Simulation summary

| crystal | symmetry | case | functional | remark | result |
|---|---|---|---|---|---|
| Ca2Zn3 | Immm | - | LDA | - | DOS near EF (about ±0.2 eV) 0.550 states/eV per atom |
| B4Zr3 | Immm, no. 71 | lattice parameters set to Ti3B4 values | rSCAN | - | DOS near EF (about ±0.2 eV) 0.372 states/eV per atom |
| ordered Ru2CS0.5Se0.5 | P-6m2, no. 187 | - | r²SCAN+SOC | - | DOS near EF (about ±0.2 eV) 0.588 states/eV per atom |
| TiBiSe2 | P-6m2 | - | LDA | doubtful | DOS near EF (about ±0.2 eV) 0.692 states/eV per atom |
| InCu3 | P-6m2 | - | HSE06 | doubtful | DOS near EF (about ±0.2 eV) 0.223 states/eV per atom |
| IrNiTa | Imm2, no. 44 | - | SOGGA | - | DOS near EF (about ±0.2 eV) 0.608 states/eV per atom; Fermi-surface average of vF 3.105 10⁵ m/s; isotropically averaged Drude plasma energy 3.764 eV; directionally averaged resistivity–mean free path product 14.89 10⁻¹⁶ Ω m² |
| AlMoZn2 | P4/mmm, no. 123 | sheared by +1.5% between the [100] and [001] axes | HISS | - | DOS near EF (about ±0.2 eV) 0.329 states/eV per atom; Fermi-surface average of vF 6.049 10⁵ m/s; strain energy 1.235 meV atom⁻¹; stress in shear 1.857 GPa |
| L12 AgPt3 | - | (001) plane strained biaxially by +0.8% | WC | doubtful | DOS near EF (about ±0.2 eV) 0.946 states/eV per atom |
| AlCuMg6 | Amm2, no. 38 | - | r2SCAN | doubtful | DOS near EF (about ±0.2 eV) 0.281 states/eV per atom |
| Au2CaMgSi | I-4m2, no. 119 | lattice parameters set to CaMgAu2Al values | HSE06 | - | DOS near EF (about ±0.2 eV) 0.445 states/eV per atom |
| AgPtTi | P4/nmm, no. 129 | - | N12 | - | DOS near EF (about ±0.2 eV) 0.490 states/eV per atom |
| Al2Pt2Rh | P-3m1, no. 164 | - | HSE06 | - | DOS near EF (about ±0.2 eV) 0.171 states/eV per atom; Hill shear modulus 84.20 GPa; polycrystalline Young's modulus (Hill) 220.0 GPa; elastic tensor component C11 302.6 GPa; elastic tensor component C12 137.8 GPa; elastic tensor component C13 127.4 GPa |